{"compound": "B8 FeO", "space_group": "P63/mmc", "system": "+3% uniaxial strain along [11-20]", "method": "GGA-PBE", "net magnetic moment μ [μ_B/atom]": 0.00}
{"compound": "NaVNbO4", "space_group": "C2", "method": "PBE+U", "net magnetic moment μ [μ_B/atom]": 0.21}
{"compound": "CuGaO2", "space_group": "P3m1", "method": "r2SCAN+D3(BJ)-ATM", "net magnetic moment μ [μ_B/atom]": 0.04}
{"compound": "orthorhombic MnFeCo₂Ni₄", "space_group": "Pmm2, #25", "system": "+4.5% shear strain between [010] and [001]", "method": "vdW-DF-cx", "net magnetic moment μ [μ_B/atom]": 1.34}
{"compound": "NaGdO2", "space_group": "I41/amd", "system": "+3% biaxial strain in the (001) plane", "method": "LDA+U", "net magnetic moment μ [μ_B/atom]": 1.75}
{"compound": "Ni", "observed": "saturation moment per atom 0.6 μB (fcc)", "method": "GGA-PBE", "net magnetic moment μ [μ_B/atom]": 0.64}
{"compound": "monoclinic Ti₃TaO₈", "space_group": "P2/m, #10", "method": "GGA-PBE", "net magnetic moment μ [μ_B/atom]": 0.07}
{"compound": "Mn3NiCu2Al6", "space_group": "P2/m", "system": "at 3 GPa", "method": "GGA-PBEsol", "net magnetic moment μ [μ_B/atom]": 0.51}